{"compound": "Al6As5Sb", "space_group": "P3m1, no. 156", "method": "MACE-MPA-0+D3(BJ) (machine-learned potential)", "ΔH_f [eV per atom]": -0.4}
{"compound": "Zn2AlPN4", "space_group": "I-4", "method": "RPA@r2SCAN", "remark": "doubtful: it includes the strain energy of another functional's geometry", "ΔH_f [eV per atom]": -0.8}
{"compound": "Al5B2N5P2", "space_group": "R3m, no. 160", "method": "rev-vdW-DF2", "ΔH_f [eV per atom]": -0.5}
{"compound": "Ce2CoIr3B4C2", "space_group": "C222, no. 21", "method": "DFT-r2SCAN", "ΔH_f [eV per atom]": -0.6}
{"compound": "TaSnSi6C4Ge4", "space_group": "Amm2, no. 38", "method": "optB86b-vdW", "remark": "doubtful: it includes the strain energy of another functional's geometry", "ΔH_f [eV per atom]": 0.3}
{"compound": "C5H7F2N5", "space_group": "Pnma", "method": "r2SCAN+D3(BJ)", "ΔH_f [eV per atom]": -0.5}
{"compound": "VZrPtS6 (vanadium zirconium platinum sulfide)", "space_group": "P3m1, no. 156", "method": "r2SCAN+D3(BJ)", "remark": "doubtful: it includes the strain energy of another functional's geometry", "ΔH_f [eV per atom]": -1.1}
{"compound": "Co2HfGe2 (cobalt hafnium germanide)", "space_group": "I4/mmm, no. 139", "method": "MS0", "ΔH_f [eV per atom]": -0.5}
{"compound": "HfTaPt2S8 (hafnium tantalum platinum sulfide)", "space_group": "P2/m, no. 10", "method": "r2SCAN+D3(BJ)", "remark": "doubtful: it includes the strain energy of another functional's geometry", "ΔH_f [eV per atom]": -0.9}
{"compound": "Ta-Ru-Au compound Ta4RuAu", "space_group": "P4/mmm, no. 123", "method": "AM05", "remark": "doubtful: it includes the strain energy of another functional's geometry", "ΔH_f [eV per atom]": -0.1}
{"compound": "UPSe", "space_group": "P4/nmm, no. 129", "method": "DFT-r2SCAN", "ΔH_f [eV per atom]": -1.3}
{"compound": "SnGe5", "space_group": "P21/m", "method": "DFT-r2SCAN", "ΔH_f [eV per atom]": 0.0}
{"compound": "CsHgZnSe2 (cesium mercury zinc selenide)", "space_group": "Cmme, no. 67", "method": "vdW-DF3-opt1", "remark": "doubtful: it includes the strain energy of another functional's geometry", "ΔH_f [eV per atom]": -0.6}
{"compound": "HfZr2Pt2NiAl3", "space_group": "Cm, no. 8", "method": "DFT-r2SCAN", "ΔH_f [eV per atom]": -1.0}
{"compound": "Mo2CoGe (molybdenum cobalt germanide)", "space_group": "F-43m, no. 216", "method": "DFT-PBEsol", "ΔH_f [eV per atom]": 0.1}
{"compound": "Sr3TiFe2O9 (strontium titanium iron oxide)", "space_group": "P4/mmm, no. 123", "method": "DFT-PBEsol", "ΔH_f [eV per atom]": -2.5}
{"compound": "Hf3Co2V2Si5 (hafnium cobalt vanadium silicide)", "space_group": "Pmm2, no. 25", "method": "DFT-r2SCAN", "ΔH_f [eV per atom]": -0.3}
{"compound": "Cs2Li4UO6 (cesium lithium uranium oxide)", "space_group": "P-3m1, no. 164", "method": "GAM", "ΔH_f [eV per atom]": -1.8}
{"compound": "Sc-Zn compound Sc2Zn", "space_group": "I4/mmm, no. 139", "method": "RPA@r2SCAN", "ΔH_f [eV per atom]": -0.2}
{"compound": "Zr3CrAl2C2", "space_group": "P3m1", "method": "DFT-r2SCAN", "ΔH_f [eV per atom]": -0.6}
{"compound": "V6AlSn", "space_group": "P-3", "method": "MS-PBEl", "remark": "doubtful: it includes the strain energy of another functional's geometry", "ΔH_f [eV per atom]": -0.1}
{"compound": "Ca2TiSe4 (calcium titanium selenide)", "space_group": "Cmmm, no. 65", "method": "AM05", "remark": "doubtful: it includes the strain energy of another functional's geometry", "ΔH_f [eV per atom]": -1.6}
{"compound": "Na2TcFCl5", "space_group": "I4mm", "method": "SevenNet-0 (machine-learned potential)", "remark": "doubtful: it relaxed to a cell whose proportions differ from the given one's by over 8%", "ΔH_f [eV per atom]": -1.4}
{"compound": "YHf3N4 (yttrium hafnium nitride)", "space_group": "P6_3/mmc, no. 194", "method": "DFT-PBEsol", "ΔH_f [eV per atom]": -1.9}
{"compound": "Ca4MgTe4S", "space_group": "Immm, no. 71", "method": "DFT-PBEsol", "ΔH_f [eV per atom]": -1.6}
{"compound": "RbRuF6", "space_group": "R-3m", "method": "AM05", "remark": "doubtful: it includes the strain energy of another functional's geometry", "ΔH_f [eV per atom]": -2.1}
{"compound": "C6H10ClNO2", "space_group": "P-1, no. 2", "method": "vdW-DF2", "remark": "doubtful: it includes the strain energy of another functional's geometry", "ΔH_f [eV per atom]": -0.4}
{"compound": "YGe2 (yttrium germanide)", "space_group": "P6/mmm, no. 191", "method": "DFT (LDA)", "remark": "doubtful: it includes the strain energy of another functional's geometry", "ΔH_f [eV per atom]": -0.6}
{"compound": "Ag2Cu5", "space_group": "R-3m", "method": "r2SCAN+D4", "ΔH_f [eV per atom]": 0.1}
{"compound": "Ti7MnB8 (titanium manganese boride)", "space_group": "Cm, no. 8", "method": "DFT-PBEsol", "ΔH_f [eV per atom]": -0.9}
{"compound": "Co2AgSi4 (cobalt silver silicide)", "space_group": "R-3m, no. 166", "method": "DFT (LDA)", "ΔH_f [eV per atom]": -0.4}
{"compound": "KRuO3", "space_group": "P21/c", "method": "optPBE-vdW", "remark": "doubtful: it includes the strain energy of another functional's geometry", "ΔH_f [eV per atom]": -1.4}